Calculated properties

According to HSE06, Mg₂AgZn₃ (R3̄m, rhombohedral) has a mean atomic volume of 17.2 Å3/atom.
According to MACE-MPA-0 (machine-learned potential), KLaSTe (R3m) has a mean atomic volume of 34.4 Å3/atom.
According to r2SCAN, CoNi₃Si₈ (Pm3̄m, cubic) (-1.5% uniaxial strain along [110]) has a mean atomic volume of 12.7 Å3/atom.
According to PET-OMat-S (machine-learned potential), Zr₂Ir₃Cd₂ (R3̄m, rhombohedral) (-1.2% uniaxial strain along [1-100]) has a mean atomic volume of 19.2 Å3/atom.